DFT results

HSE gives orthorhombic PtSSe (Pmn21) a computed energy band gap of 0.99 eV.